CHGNet 0.3.0 (machine-learned potential) predicts that vanadium monosulfide (Pnma, #62) (-1% (001) biaxial strain) (remark: without LO-TO splitting) has an ω_max(Γ) of 441 1/cm.
PBEsol gives BeMg₃S₂Te₂ (R3m, #160) (remark: without LO-TO splitting) an ω_max(Γ) of 570 1/cm.
MACE-MPA-0+D3(BJ) (machine-learned potential) predicts that BaAl2S4 (I422) (remark: without LO-TO splitting) has an ω_max(Γ) of 502 1/cm.
PBEsol gives ordered Ga₀.₅Al₀.₅As₀.₅Sb₀.₅ (Pmm2, #25) (1.5 GPa) (remark: without LO-TO splitting) an ω_max(Γ) of 352 1/cm.
PBEsol predicts that ordered SrSe₀.₂₅S₀.₅Te₀.₂₅ (Pmmm, #47) (remark: without LO-TO splitting) has an ω_max(Γ) of 214 1/cm.
MACE-MPA-0 (machine-learned potential) predicts that Sn7Se2Te5 (C2/m) (remark: without LO-TO splitting) has an ω_max(Γ) of 131 1/cm.
HSE06 predicts that HfPtNiZn (F4̄3m, #216) (remark: without LO-TO splitting) has an ω_max(Γ) of 165 1/cm.
optB88-vdW gives L10 AuCu (ε_[001] = -2.4%, uniaxial) (remark: without LO-TO splitting) an ω_max(Γ) of 190 1/cm.
r2SCAN+D4 gives RbMgTlF4 (I4mm) (remark: without LO-TO splitting) an ω_max(Γ) of 444 1/cm.
PBEsol predicts that gallium niobate (C2/m, #12) (-1.5% (001) biaxial strain) (remark: without LO-TO splitting) has an ω_max(Γ) of 907 1/cm.
optPBE-vdW predicts that Sc₂Co₃Ga (R3̄m, #166) (2.5 GPa) (remark: without LO-TO splitting) has an ω_max(Γ) of 347 1/cm.
PET-OMAD-S (machine-learned potential) predicts that ordered InP₀.₄As₀.₆ (Cm, #8) (3 GPa) (remark: without LO-TO splitting) has an ω_max(Γ) of 335 1/cm.
AM05 gives CaRhO6Br (P312) (remark: without LO-TO splitting) an ω_max(Γ) of 682 1/cm.
PET-OMat-S (machine-learned potential) gives Cd3HgS2Se2 (P3m1) (remark: without LO-TO splitting) an ω_max(Γ) of 270 1/cm.
EAM (force field) gives alpha-titanium (P6₃/mmc, #194) (-1.2% (101̄0) biaxial strain) (remark: without LO-TO splitting) an ω_max(Γ) of 329 1/cm.
PET-OMat-S (machine-learned potential) gives Ti₂GaN (R3̄m, #166) (sheared by +1.5% between the [11̄00] and [0001] axes) (remark: without LO-TO splitting) an ω_max(Γ) of 600 1/cm.
r2SCAN gives Nb₂MnRu (Fm3̄m, #225) (remark: without LO-TO splitting) an ω_max(Γ) of 214 1/cm.
PBEsol predicts that Sc₂ZrIn (P4/mmm, #123) (+2% (001) biaxial strain) (remark: without LO-TO splitting) has an ω_max(Γ) of 216 1/cm.
MACE-MPA-0 (machine-learned potential) gives corundum vanadium(III) oxide (remark: doubtful: it relaxed to a cell whose proportions differ from the given one's by over 8%; without LO-TO splitting) an ω_max(Γ) of 643 1/cm.
PBEsol gives KCuCl₂ (R3̄m, #166) (+2% (0001) biaxial strain, out-of-plane dimension fixed) (remark: without LO-TO splitting) an ω_max(Γ) of 418 1/cm.
PBEsol gives Sc₂Ni₂Si (Immm, #71) (-0.75% (001) biaxial strain) (remark: without LO-TO splitting) an ω_max(Γ) of 406 1/cm.
PBEsol gives MgZr3Pt2AuAl2 (Amm2) (remark: without LO-TO splitting) an ω_max(Γ) of 324 1/cm.
vdW-DF2 predicts that NiCu₂ (P3̄m1, #164) (ε_[112̄0] = +2.25%, uniaxial) (remark: without LO-TO splitting) has an ω_max(Γ) of 226 1/cm.
PET-OMAD-S (machine-learned potential) gives ordered ZrZnGa₀.₅Al₀.₅ (P6̄m2, #187) (remark: without LO-TO splitting) an ω_max(Γ) of 356 1/cm.